Computed values

| formula | space group | functional | remark | E_form [eV atom⁻¹] |
|---|---|---|---|---|
| In2GaSb3 | Imm2 | PET-OMat-S (machine-learned potential) | - | -0.11 |
| trigonal WMo2ReS8 | P3m1 | SevenNet-l3i5 (machine-learned potential) | doubtful: it includes the strain energy of another functional's geometry | -0.71 |